Calculated properties

| Crystal | Symmetry | Case | Method | Result |
|---|---|---|---|---|
| Ca4F2O3 | C2/m | - | DFT (PBEsol) | θD^el 510.9 K |
| Mg3MnN3 | P-3 | neutral interstitial H (H_i), supercell of 42 atoms | HSE06 hybrid DFT | theoretical maximum bandgap in the neighbourhood of the Fermi energy 1.370 eV; theoretical HOMO-LUMO energy gap ΔEHL 1.370 eV; net μ_spin per cell 1 μ_B; largest atomic spin magnetic moment 2.297 μ_B |
| (11-20)-oriented MoV6 surface | R-3 | 11.1 Å thick layer | vdW-DF-cx | theoretical bandgap energy 0.00 eV |
| Al9CaSr4 | R-3m | - | SevenNet-0 (machine-learned potential) | second-order elastic constant C44 12.46 GPa; Poisson's ratio (Voigt–Reuss–Hill average) 0.352 |